First-principles data

According to r2SCAN, Ru3HfTaTi (P3m1, #156) has an out-of-plane (c-axis) ρλ product of 13.14 10⁻¹⁶ Ω m².
At the r2SCAN level, LiIr2Zr (P4/mmm, #123) shows an out-of-plane (c-axis) ρλ product of 20.14 10⁻¹⁶ Ω m².